Simulation summary

Compound; Symmetry; System; Theory; Remark; Activation energy for Mo-vacancy-mediated diffusion at equilibrium under Mo-rich conditions, referenced to the most stable site [eV]; Activation energy for Mo-vacancy-mediated diffusion at equilibrium under C-rich conditions, referenced to the most stable site [eV]
MoC; P-6m2; dissolved Pd, rich limits set by the pure elements or spontaneous vacancies, ignoring other compounds; optB86b-vdW on r2SCAN geometries; the same calculation in r2SCAN missed its lab check; 8.66; 8.21